Computed values

[DFT (PBEsol)] wurtzite Al0.75Sc0.25N with 4.17% B on the cation sublattice, stress-free, Al34Sc12B2N48 SQS supercell, one configuration, monodomain (remark: the same calculation in r2SCAN+rVV10 missed its lab check): piezoelectric tensor component d33 = 18.4 pm/V, piezoelectric tensor component d31 = -6.7 pm/V, piezoelectric tensor component d15 = -2.4 pm/V, effective thin-film piezoelectric constant d33,f, clamped in plane, along c = 10.58 pm/V